Relaxed structures from a DFT study of these cases:
- (1-ethyl-1,4-cyclohexadiene)(ethylbenzene)ruthenium adsorbed on dried amorphous SiO2, with strained, exposed Si and 1.4 free OH per nm²
- the reaction Ru(PhEt)(Et-chd) → Ru(PhEt)* + Et-chd (Ru(PhEt)(Et-chd) = (1-ethyl-1,4-cyclohexadiene)(ethylbenzene)ruthenium) on dried amorphous SiO2, with strained, exposed Si and 1.4 free OH per nm²
- the reaction O-H* + Ru(PhEt)(Et-chd) → O-Ru(PhEt)(Et-chd·H)* (Ru(PhEt)(Et-chd) = (1-ethyl-1,4-cyclohexadiene)(ethylbenzene)ruthenium) on dried amorphous SiO2, with strained, exposed Si and 1.4 free OH per nm²
- the reaction O-H* + Ru(PhEt)(Et-chd) → O-Ru(Et-chd)(PhEt·H)* (Ru(PhEt)(Et-chd) = (1-ethyl-1,4-cyclohexadiene)(ethylbenzene)ruthenium) on dried amorphous SiO2, with strained, exposed Si and 1.4 free OH per nm²

They can include metastable forms and reference structures, such as a clean host or a free molecule. Learned potentials proposed many of the starting structures, and made any amorphous part.

A slab (C8H18O58RuSi29), relaxed in r2SCAN+rVV10 with the first 34 atoms held:
114
Lattice="12.0481 0 0 -0.1842 12.0409 0 0 0 32.5" pbc="T T F"
H 6.495 8.504 6
H 1.397 2.37 6.221
H 5.891 4.253 6.189
H 11.44 11.547 6.236
O 0.269 11.591 6.618
O 0.771 2.226 6.933
O 8.161 3.645 7.092
H 10.633 4.226 7.212
Si 6.606 3.958 7.436
Si 6.571 8.685 7.449
Si 0.771 0.764 7.654
O 7.192 10.182 7.744
H 2.94 4.14 7.884
Si 9.444 3.98 8.027
O 5.941 2.668 8.148
O 7.549 7.546 8.092
O 5.076 8.57 8.086
O 2.237 0.405 8.21
O 6.488 5.182 8.481
O 9.145 0.083 8.704
O 11.695 0.874 8.784
O 9.067 5.368 8.81
O 3.884 10.753 8.875
O 9.703 2.679 8.951
Si 7.654 6.183 8.968
Si 7.948 10.878 9.001
Si 3.326 0.06 9.347
Si 10.2 1.178 9.301
Si 4.285 9.267 9.312
O 8.806 9.659 9.647
O 2.968 8.441 9.835
O 6.863 11.426 10.101
O 5.329 9.28 10.562
O 2.308 11.819 10.685
Si 3.031 4.283 9.342
O 4.472 1.14 9.639
Si 5.349 2.475 9.625
O 3.053 5.864 9.598
O 1.799 3.467 10.014
O 4.406 3.711 10.022
O 6.648 2.399 10.594
O 7.382 6.422 10.556
Si 2.883 7.049 10.668
O 10.308 1.024 10.88
Si 9.121 9.532 11.261
O 9.119 3.236 11.533
O 1.546 6.812 11.499
O 11.777 3.117 11.564
Si 1.34 3.249 11.562
O 10.556 10.144 11.642
O 4.17 7.142 11.675
Si 7.04 11.609 11.702
Si 7.694 2.541 11.783
O 9.013 8.012 11.784
Si 10.446 2.308 11.87
Si 7.723 7.051 12.01
Si 5.043 8.476 11.983
Si 1.973 0.299 12.124
O 7.979 10.365 12.084
O 8.108 0.94 12.201
O 2.06 1.916 12.162
O 1.75 4.5 12.442
O 0.233 11.98 12.391
O 6.466 7.944 12.545
O 5.724 11.908 12.599
Si 11.227 10.875 12.932
Si 1.42 6.052 12.988
O 7.003 3.191 13.057
O 4.26 9.415 13.054
O 8.068 5.957 13.154
O 2.743 11.66 13.24
O 10.311 1.718 13.335
H 4.725 5.317 13.394
O 11.829 6.116 13.363
O 0.098 9.795 13.694
O 1.877 7.625 13.772
Si 9.117 0.654 13.938
O 10.012 11.424 13.893
Si 3.523 10.489 14.045
Si 6.155 0.128 14.254
C 4.392 5.348 14.424
O 7.546 11.744 14.4
H 3.539 3.333 14.456
Si 1.068 8.805 14.507
Si 7.306 2.803 14.615
H 4.924 7.425 14.704
O 6.064 1.69 14.828
Si 8.273 5.743 14.762
O 8.616 1.915 14.927
Si 11.424 6.443 14.892
O 4.756 11.246 14.867
C 3.736 4.235 15.021
O 2.37 9.756 14.987
Ru 2.475 5.966 15.098
O 9.864 6.019 15.11
O 7.637 4.291 15.236
C 4.514 6.546 15.185
O -0.082 7.936 15.372
O 7.436 6.834 15.624
H 7.781 7.73 15.624
H 0.217 4.554 15.803
O 0.341 5.505 15.878
C 3.251 4.382 16.347
C 4.195 6.628 16.587
H 4.689 8.694 16.685
H 2.666 3.579 16.78
C 3.567 5.526 17.153
C 4.47 7.876 17.376
H 6.532 7.388 17.853
H 3.565 8.164 17.919
H 3.206 5.573 18.174
C 5.624 7.701 18.366
H 5.821 8.635 18.895
H 5.382 6.938 19.107

A slab (C8H18O58RuSi29), relaxed in r2SCAN+rVV10 with the first 34 atoms held:
114
Lattice="12.0481 0 0 -0.1842 12.0409 0 0 0 32.5" pbc="T T F"
H 6.495 8.504 6
H 1.397 2.37 6.221
H 5.891 4.253 6.189
H 11.44 11.547 6.236
O 0.269 11.59 6.618
O 0.771 2.226 6.933
O 8.161 3.645 7.092
H 10.634 4.226 7.212
Si 6.606 3.958 7.436
Si 6.571 8.685 7.449
Si 0.771 0.764 7.654
O 7.192 10.182 7.744
H 2.94 4.14 7.884
Si 9.444 3.98 8.027
O 5.941 2.668 8.148
O 7.549 7.546 8.092
O 5.076 8.57 8.086
O 2.237 0.405 8.21
O 6.488 5.182 8.481
O 9.145 0.083 8.704
O 11.695 0.874 8.784
O 9.067 5.368 8.81
O 3.884 10.753 8.875
O 9.703 2.679 8.951
Si 7.654 6.183 8.968
Si 7.948 10.878 9.001
Si 3.326 0.06 9.347
Si 10.2 1.178 9.301
Si 4.285 9.267 9.312
O 8.806 9.659 9.647
O 2.968 8.441 9.835
O 6.863 11.426 10.101
O 5.329 9.28 10.562
O 2.308 11.819 10.685
Si 3.039 4.292 9.342
O 4.473 1.138 9.64
Si 5.351 2.473 9.625
O 3.091 5.877 9.573
O 1.796 3.52 10.044
O 4.406 3.706 10.024
O 6.651 2.398 10.592
O 7.387 6.419 10.56
Si 2.895 7.043 10.657
O 10.32 1.034 10.88
Si 9.118 9.526 11.261
O 9.119 3.237 11.532
O 1.559 6.764 11.48
O 11.78 3.135 11.586
Si 1.344 3.265 11.589
O 10.554 10.146 11.632
O 4.17 7.144 11.677
Si 7.04 11.605 11.703
Si 7.697 2.536 11.78
O 9.016 8.007 11.784
Si 10.449 2.316 11.874
Si 7.727 7.046 12.02
Si 5.048 8.476 11.98
Si 1.969 0.303 12.12
O 7.975 10.358 12.082
O 8.112 0.934 12.193
O 2.061 1.918 12.156
O 0.231 11.982 12.386
O 1.764 4.483 12.517
O 6.462 7.935 12.547
O 5.721 11.905 12.597
Si 11.221 10.878 12.921
Si 1.432 6.056 12.991
O 4.257 9.416 13.047
O 7.005 3.173 13.06
O 8.064 5.953 13.169
O 2.739 11.666 13.236
O 10.306 1.721 13.336
O 11.845 6.109 13.368
H 4.826 5.59 13.493
O 1.866 7.641 13.734
O 0.088 9.797 13.685
Si 9.118 0.646 13.936
O 10.012 11.423 13.885
Si 3.521 10.494 14.034
Si 6.156 0.119 14.252
O 7.545 11.737 14.388
H 3.788 3.52 14.549
C 4.462 5.602 14.512
Si 1.059 8.811 14.492
Si 7.313 2.783 14.617
O 6.065 1.679 14.833
Si 8.29 5.731 14.776
H 4.771 7.733 14.773
O 8.621 1.894 14.938
Si 11.429 6.438 14.895
O 4.752 11.241 14.865
O 2.365 9.755 14.972
C 3.892 4.441 15.108
O 9.881 5.99 15.111
Ru 2.491 6.06 15.125
O 7.645 4.266 15.235
C 4.451 6.821 15.264
O -0.07 7.931 15.367
O 7.549 6.853 15.668
H 0.261 4.557 15.798
H 6.61 6.722 15.829
O 0.375 5.51 15.869
C 3.365 4.559 16.421
H 6.157 8.86 16.642
C 4.116 6.881 16.672
H 2.843 3.713 16.852
H 3.676 8.943 16.911
C 3.579 5.729 17.227
C 4.245 8.168 17.434
C 5.687 8.646 17.604
H 6.298 7.901 18.115
H 3.203 5.747 18.243
H 5.711 9.567 18.188
H 3.774 8.039 18.412

A slab (C16H30O58RuSi29), relaxed in r2SCAN+rVV10 with the first 34 atoms held:
134
Lattice="12.0481 0 0 -0.1842 12.0409 0 0 0 32.5" pbc="T T F"
H 6.495 8.504 6
H 1.397 2.37 6.221
H 5.891 4.253 6.189
H 11.44 11.547 6.236
O 0.269 11.59 6.618
O 0.771 2.226 6.933
O 8.161 3.645 7.092
H 10.634 4.226 7.212
Si 6.606 3.958 7.436
Si 6.571 8.685 7.449
Si 0.771 0.764 7.654
O 7.192 10.182 7.744
H 2.94 4.14 7.884
Si 9.444 3.98 8.027
O 5.941 2.668 8.148
O 7.549 7.546 8.092
O 5.076 8.57 8.086
O 2.237 0.405 8.21
O 6.488 5.182 8.481
O 9.145 0.083 8.704
O 11.695 0.874 8.784
O 9.067 5.368 8.81
O 3.884 10.753 8.875
O 9.703 2.679 8.951
Si 7.654 6.183 8.968
Si 7.948 10.878 9
Si 3.326 0.06 9.346
Si 10.2 1.178 9.301
Si 4.285 9.267 9.312
O 8.806 9.659 9.647
O 2.968 8.441 9.835
O 6.863 11.426 10.101
O 5.329 9.28 10.562
O 2.308 11.819 10.685
Si 3.061 4.278 9.355
O 3.153 5.871 9.514
O 4.48 1.132 9.641
Si 5.376 2.457 9.632
O 4.421 3.685 10.033
O 1.826 3.6 10.173
O 7.37 6.394 10.549
O 6.687 2.384 10.581
Si 2.867 7.026 10.579
O 10.381 1.055 10.876
O 1.383 6.762 11.17
Si 9.112 9.488 11.258
O 9.141 3.198 11.601
O 10.554 10.098 11.624
O 11.802 3.17 11.721
Si 1.364 3.318 11.712
O 4.079 7.112 11.667
Si 7.043 11.567 11.705
Si 7.715 2.478 11.797
O 8.995 7.967 11.774
Si 10.481 2.289 11.929
Si 7.712 6.995 12.014
Si 5.026 8.414 11.954
Si 1.981 0.28 12.149
O 7.962 10.308 12.078
O 8.136 0.875 12.169
O 2.045 1.924 12.236
O 0.266 11.882 12.437
O 6.433 7.871 12.521
O 1.752 4.636 12.61
O 5.73 11.866 12.608
Si 1.126 6.168 12.665
Si 11.262 10.746 12.94
O 4.261 9.372 12.999
O 6.983 3.07 13.072
O 8.033 5.886 13.142
O 11.661 6.127 13.216
O 2.752 11.62 13.258
O 10.348 1.602 13.35
O 1.861 7.332 13.568
O 0.109 9.574 13.611
O 10.05 11.304 13.91
Si 9.159 0.546 13.962
Si 3.522 10.399 14.01
Si 6.166 0.038 14.266
H 2.774 3.086 14.381
Si 1.095 8.539 14.388
O 7.564 11.651 14.386
H 3.187 5.53 14.548
Si 7.321 2.701 14.628
Si 8.259 5.663 14.755
O 2.386 9.515 14.842
O 6.084 1.585 14.874
O 8.638 1.814 14.925
Si 11.463 6.159 14.879
O 4.752 11.146 14.858
O 9.828 5.985 15.069
O 7.646 4.189 15.226
C 3.027 3.522 15.336
O 0.046 7.677 15.325
C 3.267 4.922 15.439
H 11.944 1.768 15.547
O 0.235 4.999 15.534
O 7.341 6.689 15.62
H 7.628 7.605 15.639
H 3.868 7.425 15.71
H 10.435 3.693 16.292
H 3.082 1.631 16.38
C 3.177 2.705 16.465
H 10.984 11.606 16.513
C 0.044 1.533 16.608
C 3.572 5.552 16.644
H 1.031 1.072 16.7
C 3.916 7.01 16.72
H 10.032 0.862 16.897
Ru 1.559 4.267 16.954
H 4.961 7.099 17.035
C 11.049 0.503 17.06
C 10.727 3.555 17.331
H 1.972 7.74 17.336
C 0.003 2.815 17.413
H 10.453 5.72 17.45
C 3.399 3.306 17.714
C 3.014 7.813 17.654
H 3.304 8.865 17.654
H 9.949 2.943 17.808
C 3.49 4.73 17.806
H 11.154 0.28 18.125
C 10.85 4.909 18.06
C 0.239 5.165 18.434
H 3.458 2.702 18.61
H 0.519 6.183 18.689
H 3.075 7.45 18.682
H 3.633 5.181 18.781
C 0.391 2.72 18.887
C 0.965 4.105 19.015
H 10.254 4.908 18.982
H 1.16 1.961 19.056
H 11.6 2.506 19.571
H 1.767 4.311 19.718

A slab (H8O58Si29), relaxed in r2SCAN+rVV10 with the first 34 atoms held:
95
Lattice="12.0481 0 0 -0.1842 12.0409 0 0 0 32.5" pbc="T T F"
H 6.495 8.504 6
H 1.397 2.37 6.221
H 5.891 4.253 6.189
H 11.44 11.547 6.236
O 0.269 11.59 6.618
O 0.771 2.226 6.933
O 8.161 3.645 7.092
H 10.634 4.226 7.212
Si 6.606 3.958 7.436
Si 6.571 8.685 7.449
Si 0.771 0.764 7.654
O 7.192 10.182 7.744
H 2.94 4.14 7.884
Si 9.444 3.98 8.027
O 5.941 2.668 8.148
O 7.549 7.546 8.092
O 5.076 8.57 8.086
O 2.237 0.405 8.21
O 6.488 5.182 8.481
O 9.145 0.083 8.704
O 11.695 0.874 8.784
O 9.067 5.368 8.81
O 3.884 10.753 8.875
O 9.703 2.679 8.951
Si 7.654 6.183 8.968
Si 7.948 10.878 9
Si 3.326 0.06 9.346
Si 10.2 1.178 9.301
Si 4.285 9.267 9.312
O 8.806 9.659 9.647
O 2.968 8.441 9.835
O 6.863 11.426 10.101
O 5.329 9.28 10.562
O 2.308 11.819 10.685
Si 2.978 4.293 9.356
O 3.062 5.885 9.526
Si 5.341 2.506 9.634
O 4.483 1.143 9.652
O 4.335 3.699 10.005
O 1.747 3.638 10.208
O 6.594 2.646 10.644
O 7.395 6.402 10.553
Si 2.861 7.042 10.605
O 10.467 1.078 10.869
O 1.405 6.807 11.282
Si 9.108 9.524 11.278
O 9.172 3.245 11.542
O 4.093 7.122 11.668
O 10.524 10.163 11.73
Si 7.071 11.623 11.682
Si 7.737 2.517 11.755
Si 1.371 3.32 11.767
O 9.014 7.993 11.785
O 8.116 0.938 11.852
Si 10.459 2.298 11.923
O 11.812 3.161 11.879
Si 7.741 7.003 12.017
Si 5.052 8.418 11.953
O 7.952 10.335 12.084
Si 2.029 0.291 12.162
O 2.093 1.931 12.232
O 6.449 7.856 12.524
O 0.315 11.905 12.498
O 5.793 11.924 12.644
O 1.79 4.629 12.677
Si 1.208 6.166 12.763
O 4.316 9.384 13.013
Si 11.334 10.756 13.013
O 8.065 5.882 13.143
O 7.215 2.97 13.188
O 10.216 1.588 13.333
O 2.826 11.634 13.253
O 11.748 6.117 13.356
O 0.222 9.547 13.561
O 1.951 7.296 13.699
Si 3.615 10.437 14.022
O 10.26 11.328 14.146
Si 9.335 0.523 14.23
Si 6.264 0.078 14.278
O 7.698 11.717 14.313
Si 1.204 8.579 14.417
Si 7.533 2.648 14.749
Si 8.281 5.694 14.763
O 2.476 9.556 14.868
O 4.856 11.171 14.864
O 6.253 1.576 14.985
Si 11.417 6.341 14.955
O 9.818 6.122 15.107
O 8.818 1.75 15.24
O 7.815 4.179 15.272
O 0.11 7.778 15.382
H 6.441 6.679 15.568
O 7.395 6.768 15.588
O 0.041 5.179 15.867
H 0.853 5.392 16.327

A slab (H8O58Si29), relaxed in r2SCAN+rVV10 with the first 34 atoms held:
95
Lattice="12.0481 0 0 -0.1842 12.0409 0 0 0 32.5" pbc="T T F"
H 6.495 8.504 6
H 1.397 2.37 6.221
H 5.891 4.253 6.189
H 11.44 11.547 6.236
O 0.269 11.591 6.618
O 0.771 2.226 6.933
O 8.161 3.645 7.092
H 10.633 4.226 7.212
Si 6.606 3.958 7.436
Si 6.571 8.685 7.449
Si 0.771 0.764 7.654
O 7.192 10.182 7.744
H 2.94 4.14 7.884
Si 9.444 3.98 8.027
O 5.941 2.668 8.148
O 7.549 7.546 8.092
O 5.076 8.57 8.086
O 2.237 0.405 8.21
O 6.488 5.182 8.481
O 9.145 0.083 8.704
O 11.695 0.874 8.784
O 9.067 5.368 8.81
O 3.884 10.753 8.875
O 9.703 2.679 8.951
Si 7.654 6.183 8.968
Si 7.948 10.878 9.001
Si 3.326 0.06 9.347
Si 10.2 1.178 9.301
Si 4.285 9.267 9.312
O 8.806 9.659 9.647
O 2.968 8.441 9.835
O 6.863 11.426 10.101
O 5.329 9.28 10.562
O 2.308 11.819 10.685
Si 3.06 4.285 9.36
O 3.142 5.879 9.517
O 4.478 1.136 9.641
Si 5.376 2.46 9.633
O 4.425 3.692 10.028
O 1.833 3.621 10.201
O 7.364 6.403 10.545
O 6.689 2.39 10.582
Si 2.87 7.03 10.591
O 10.39 1.056 10.875
O 1.4 6.756 11.222
Si 9.114 9.491 11.257
O 9.151 3.201 11.591
O 10.555 10.102 11.624
O 11.814 3.174 11.738
Si 1.381 3.317 11.738
O 4.087 7.117 11.669
Si 7.047 11.571 11.705
Si 7.724 2.481 11.792
O 8.999 7.968 11.775
Si 10.49 2.291 11.925
Si 7.704 7.007 12.006
Si 5.025 8.423 11.958
O 7.967 10.311 12.077
Si 1.99 0.281 12.152
O 8.146 0.879 12.161
O 2.057 1.92 12.239
O 0.27 11.892 12.432
O 6.437 7.89 12.521
O 5.737 11.873 12.605
O 1.752 4.62 12.667
Si 1.159 6.156 12.717
Si 11.271 10.755 12.935
O 4.255 9.377 12.999
O 7.006 3.072 13.074
O 8.013 5.885 13.126
O 11.684 6.092 13.28
O 2.756 11.614 13.257
O 10.352 1.613 13.35
O 1.863 7.321 13.629
O 0.13 9.579 13.585
O 10.065 11.313 13.914
Si 9.166 0.551 13.962
Si 3.532 10.406 14.019
Si 6.173 0.042 14.265
Si 1.112 8.567 14.394
O 7.575 11.656 14.375
Si 7.331 2.697 14.631
Si 8.181 5.684 14.745
O 6.097 1.587 14.869
O 8.653 1.815 14.936
Si 11.353 6.295 14.888
O 2.393 9.529 14.855
O 4.769 11.144 14.855
O 9.749 6.058 15.071
O 7.652 4.19 15.224
O 0.009 7.735 15.32
O 7.225 6.681 15.582
H 7.424 7.619 15.577
H 11.762 4.318 15.849
O 0.09 5.198 15.786

A slab (C16H30O58RuSi29), relaxed in r2SCAN+rVV10 with the first 34 atoms held:
134
Lattice="12.0481 0 0 -0.1842 12.0409 0 0 0 32.5" pbc="T T F"
H 6.495 8.504 6
H 1.397 2.37 6.221
H 5.891 4.253 6.189
H 11.44 11.547 6.236
O 0.269 11.59 6.618
O 0.771 2.226 6.933
O 8.161 3.645 7.092
H 10.634 4.226 7.212
Si 6.606 3.958 7.436
Si 6.571 8.685 7.449
Si 0.771 0.764 7.654
O 7.192 10.182 7.744
H 2.94 4.14 7.884
Si 9.444 3.98 8.027
O 5.941 2.668 8.148
O 7.549 7.546 8.092
O 5.076 8.57 8.086
O 2.237 0.405 8.21
O 6.488 5.182 8.481
O 9.145 0.083 8.704
O 11.695 0.874 8.784
O 9.067 5.368 8.81
O 3.884 10.753 8.875
O 9.703 2.679 8.951
Si 7.654 6.183 8.968
Si 7.948 10.878 9.001
Si 3.326 0.06 9.347
Si 10.2 1.178 9.301
Si 4.285 9.267 9.312
O 8.806 9.659 9.647
O 2.968 8.441 9.835
O 6.863 11.426 10.101
O 5.329 9.28 10.562
O 2.308 11.819 10.685
Si 3.064 4.279 9.356
O 3.163 5.872 9.51
O 4.481 1.131 9.642
Si 5.378 2.456 9.633
O 4.425 3.684 10.034
O 1.83 3.606 10.179
O 6.689 2.379 10.583
O 7.375 6.391 10.551
Si 2.866 7.024 10.575
O 10.377 1.055 10.877
O 1.378 6.757 11.153
Si 9.111 9.489 11.257
O 9.143 3.199 11.598
O 10.551 10.108 11.612
O 11.808 3.164 11.722
Si 1.371 3.32 11.719
O 4.074 7.112 11.669
Si 7.038 11.564 11.706
Si 7.718 2.478 11.796
O 8.997 7.969 11.776
Si 10.484 2.289 11.929
Si 7.716 6.994 12.017
Si 5.026 8.412 11.953
Si 1.98 0.287 12.147
O 7.956 10.304 12.077
O 8.138 0.872 12.177
O 2.06 1.928 12.236
O 0.257 11.907 12.425
O 6.432 7.865 12.52
O 1.738 4.645 12.612
Si 1.106 6.175 12.649
O 5.723 11.873 12.602
Si 11.258 10.765 12.924
O 4.264 9.373 12.997
O 6.987 3.069 13.073
O 8.045 5.89 13.148
O 11.637 6.15 13.192
O 2.738 11.61 13.256
O 10.342 1.61 13.353
O 1.84 7.345 13.546
O 0.122 9.601 13.582
Si 9.146 0.547 13.944
O 10.036 11.306 13.89
Si 3.519 10.396 14.007
Si 6.158 0.039 14.262
H 3.196 5.43 14.3
Si 1.084 8.555 14.367
O 7.553 11.646 14.379
Si 7.323 2.697 14.63
Si 8.268 5.659 14.762
O 2.391 9.502 14.841
O 6.077 1.588 14.873
O 8.631 1.8 14.927
H 3.621 3.081 14.907
Si 11.466 6.187 14.86
O 4.746 11.147 14.855
H 0.896 1.853 14.995
O 9.841 5.97 15.083
O 7.657 4.183 15.228
C 3.348 5.177 15.337
O 0.022 7.714 15.303
O 0.304 5.061 15.49
O 7.349 6.678 15.63
H 7.619 7.599 15.643
H 0.687 11.462 15.603
C 3.566 3.844 15.671
H 10.956 3.162 15.808
C 1.112 1.537 16.023
H 3.059 7.225 15.979
H 2.199 1.42 16.096
H 11.437 0.198 16.156
C 0.471 0.172 16.287
C 3.249 6.214 16.307
C 11.208 2.944 16.845
Ru 1.725 4.482 16.889
C 0.635 2.613 16.976
H 10.613 2.071 17.146
C 3.668 3.516 17.053
H 10.306 4.897 17.213
H 0.492 11.871 17.305
H 3.843 2.495 17.367
H 3.179 8.798 17.574
C 3.4 5.922 17.663
C 10.876 4.145 17.754
H 1.625 8.044 17.934
C 3.618 4.555 18.012
C 0.098 4.732 18.317
C 2.619 8.253 18.336
C 0.935 2.399 18.462
H 1.883 1.875 18.615
H 10.251 3.83 18.6
H 0.053 5.742 18.719
C 3.321 6.964 18.741
C 1.058 3.85 18.846
H 0.156 1.846 19.015
H 3.726 4.301 19.059
H 4.342 7.183 19.079
H 2.509 8.912 19.197
H 2.815 6.52 19.605
H 1.69 4.162 19.67

A slab (C16H30O58RuSi29), relaxed in r2SCAN+rVV10 with the first 34 atoms held:
134
Lattice="12.0481 0 0 -0.1842 12.0409 0 0 0 32.5" pbc="T T F"
H 6.495 8.504 6
H 1.397 2.37 6.221
H 5.891 4.253 6.189
H 11.44 11.547 6.236
O 0.269 11.59 6.618
O 0.771 2.226 6.933
O 8.161 3.645 7.092
H 10.634 4.226 7.212
Si 6.606 3.958 7.436
Si 6.571 8.685 7.449
Si 0.771 0.764 7.654
O 7.192 10.182 7.744
H 2.94 4.14 7.884
Si 9.444 3.98 8.027
O 5.941 2.668 8.148
O 7.549 7.546 8.092
O 5.076 8.57 8.086
O 2.237 0.405 8.21
O 6.488 5.182 8.481
O 9.145 0.083 8.704
O 11.695 0.874 8.784
O 9.067 5.368 8.81
O 3.884 10.753 8.875
O 9.703 2.679 8.951
Si 7.654 6.183 8.968
Si 7.948 10.878 9
Si 3.326 0.06 9.346
Si 10.2 1.178 9.301
Si 4.285 9.267 9.312
O 8.806 9.659 9.647
O 2.968 8.441 9.835
O 6.863 11.426 10.101
O 5.329 9.28 10.562
O 2.308 11.819 10.685
Si 2.95 4.283 9.361
O 3.049 5.876 9.532
Si 5.338 2.514 9.635
O 4.491 1.14 9.657
O 4.304 3.684 10.008
O 1.71 3.636 10.22
O 7.389 6.424 10.548
O 6.601 2.72 10.623
Si 2.867 7.041 10.606
O 10.451 1.063 10.881
O 1.418 6.807 11.296
Si 9.157 9.537 11.253
O 9.199 3.242 11.608
O 10.633 10.096 11.578
O 4.105 7.123 11.665
Si 7.118 11.644 11.677
O 8.085 0.995 11.817
Si 7.728 2.564 11.751
Si 1.353 3.296 11.782
O 9.024 8.015 11.783
Si 10.433 2.225 12.005
O 11.81 3.076 11.971
Si 7.745 7.042 11.997
Si 5.051 8.428 11.951
O 8.054 10.396 12.083
Si 2.046 0.294 12.159
O 2.125 1.931 12.24
O 6.456 7.888 12.53
O 0.328 11.913 12.468
O 5.829 11.882 12.643
O 1.767 4.61 12.689
Si 1.214 6.153 12.766
Si 11.377 10.697 12.895
O 4.311 9.381 13.018
O 8.073 5.925 13.124
O 7.161 3.055 13.157
O 11.732 6.128 13.32
O 2.836 11.644 13.263
O 10.175 1.546 13.436
O 0.327 9.515 13.416
O 1.966 7.255 13.727
Si 3.629 10.447 14.026
O 10.263 11.167 13.979
Si 6.285 0.103 14.262
Si 1.229 8.576 14.373
O 7.719 11.799 14.369
Si 9.483 0.45 14.493
Si 7.41 2.754 14.727
Si 8.248 5.77 14.739
H 0.513 0.668 14.897
O 6.16 1.624 14.919
Si 11.416 6.377 14.912
O 2.484 9.558 14.871
O 4.876 11.179 14.864
O 9.822 6.078 15.123
O 8.673 1.96 15.33
H 11.208 2.678 15.279
O 7.643 4.316 15.252
H 6.541 7.095 15.298
O 0.054 7.842 15.312
O 7.458 6.945 15.536
H -0.041 4.418 15.846
O 0.211 5.347 15.846
C 0.426 0.929 15.95
C 11.478 2.057 16.128
H 8.401 10.324 16.093
H 1.434 1.163 16.325
H 11.63 10.851 16.386
H 9.951 8.686 16.567
C 11.6 11.877 16.736
H 7.222 0.282 16.802
Ru 9.843 0.76 16.792
H 9.931 4.114 16.883
C 8.468 10.699 17.107
C 11.071 2.39 17.43
C 7.737 11.851 17.48
C 9.74 8.597 17.635
H 9.037 7.76 17.721
C 10.256 3.6 17.79
H 11.509 7.395 17.956
C 11.416 0.138 18.06
C 9.053 9.857 18.083
H 9.338 3.262 18.292
H 11.911 4.927 18.28
H 11.743 9.1 18.312
C 11.031 8.275 18.384
C 11.675 1.548 18.547
H 0.693 1.773 18.708
C 10.988 4.562 18.73
C 7.93 0.197 18.842
H 11.015 11.397 18.777
H 10.355 5.424 18.945
H 7.394 1.087 19.148
H 10.852 8.074 19.442
C 8.971 10.227 19.415
H 11.155 1.732 19.489
H 11.231 4.081 19.679
C 8.357 11.432 19.783
H 9.403 9.596 20.182
H 8.335 11.721 20.828

A slab (H8O58Si29), relaxed in r2SCAN+rVV10 with the first 34 atoms held:
95
Lattice="12.0481 0 0 -0.1842 12.0409 0 0 0 32.5" pbc="T T F"
H 6.495 8.504 6
H 1.397 2.37 6.221
H 5.891 4.253 6.189
H 11.44 11.547 6.236
O 0.269 11.59 6.618
O 0.771 2.226 6.933
O 8.161 3.645 7.092
H 10.634 4.226 7.212
Si 6.606 3.958 7.436
Si 6.571 8.685 7.449
Si 0.771 0.764 7.654
O 7.192 10.182 7.744
H 2.94 4.14 7.884
Si 9.444 3.98 8.027
O 5.941 2.668 8.148
O 7.549 7.546 8.092
O 5.076 8.57 8.086
O 2.237 0.405 8.21
O 6.488 5.182 8.481
O 9.145 0.083 8.704
O 11.695 0.874 8.784
O 9.067 5.368 8.81
O 3.884 10.753 8.875
O 9.703 2.679 8.951
Si 7.654 6.183 8.968
Si 7.948 10.878 9
Si 3.326 0.06 9.346
Si 10.2 1.178 9.301
Si 4.285 9.267 9.312
O 8.806 9.659 9.647
O 2.968 8.441 9.835
O 6.863 11.426 10.101
O 5.329 9.28 10.562
O 2.308 11.819 10.685
Si 2.98 4.294 9.355
O 3.069 5.887 9.523
Si 5.341 2.505 9.634
O 4.483 1.143 9.651
O 4.337 3.699 10.006
O 1.748 3.639 10.205
O 6.595 2.641 10.643
O 7.394 6.403 10.552
Si 2.861 7.041 10.605
O 10.467 1.078 10.87
O 1.405 6.797 11.278
Si 9.109 9.526 11.278
O 9.172 3.246 11.539
O 4.093 7.123 11.668
O 10.524 10.165 11.729
Si 7.07 11.623 11.682
Si 7.737 2.517 11.754
Si 1.374 3.323 11.764
O 9.013 7.994 11.785
O 8.119 0.938 11.859
Si 10.46 2.301 11.92
O 11.814 3.163 11.878
Si 7.739 7.006 12.015
Si 5.049 8.42 11.954
O 7.952 10.336 12.084
Si 2.029 0.292 12.162
O 2.093 1.932 12.229
O 6.448 7.858 12.524
O 0.312 11.912 12.495
O 5.791 11.926 12.642
O 1.791 4.627 12.677
Si 1.21 6.166 12.765
O 4.316 9.385 13.014
Si 11.335 10.76 13.011
O 8.063 5.883 13.141
O 7.215 2.975 13.185
O 10.218 1.602 13.337
O 2.823 11.635 13.253
O 11.747 6.109 13.353
O 0.223 9.558 13.565
O 1.946 7.308 13.687
Si 3.61 10.436 14.024
O 10.255 11.337 14.139
Si 9.329 0.529 14.223
Si 6.259 0.081 14.277
O 7.694 11.724 14.313
Si 1.2 8.579 14.419
Si 7.526 2.652 14.748
Si 8.273 5.698 14.76
O 2.473 9.557 14.869
O 4.853 11.173 14.862
O 6.249 1.579 14.983
Si 11.419 6.341 14.954
O 9.816 6.101 15.114
O 8.816 1.758 15.237
O 7.812 4.181 15.273
O 0.092 7.779 15.366
H 6.438 6.744 15.513
O 7.393 6.777 15.584
O 0.139 5.254 15.881
H 11.762 4.406 16.015
